DFT results

HgCd2Se3 (Cc) by r2SCAN with spin-orbit coupling → overall single-axis fraction of the VBM spin texture (r2SCAN) 74 %, conduction-band-edge spin splitting calculated with r²SCAN 0.000 meV, coefficient of the k-linear term in the conduction-band-edge spin splitting calculated with r2SCAN 0.05 eV Å, Rashba contribution to the spin texture at the conduction band edge (r2SCAN) 7 %, fraction of the CBM spin texture along a single axis (r2SCAN) 71 %, overall weight of one spin axis in the CB-edge spin texture with the r2SCAN meta-GGA 71 %